Within r²SCAN molecular dynamics, the recoil ejection of GeCl from the surface of Si0.5Ge0.5(100)-(2×1), with one Cl on each dimer atom (kick 50° from the outward normal at a random open azimuth to the group GeCl as a whole, which has 2 Ge-Ge and 1 Ge-Si bonds to the surface and whose Ge lies 2.05 Å below the highest atom, 1.22 nm² cell at 0 K, one trajectory after a recoil of 8.153 eV) is found to have a magnetisation integrated within the GeCl group's atomic spheres at t = 216.6 fs of 0.15 μB, a magnetisation integrated within the GeCl group's atomic spheres at t = 254.24 fs of 0.20 μB, a magnetisation integrated within the GeCl group's atomic spheres at t = 293.99 fs of 0.20 μB, a magnetisation integrated within the GeCl group's atomic spheres at t = 345.49 fs of 0.28 μB and a magnetisation integrated within the GeCl group's atomic spheres at t = 405.11 fs of 0.36 μB.